Computed values

aqueous [Ni(NO3)3(H2O)3]⁻, octahedral, triplet, ligand bound by 3 O; ligand, in any protonation state: nitrate; B3LYP-D4/C-PCM with no outer waters; distance from the nickel center to the ligand's closest coordinating oxygen: 2.092 angstrom; longest bond length from Ni to the ligand's O: 2.099 Å; r(Ni–O_water): 2.076 angstrom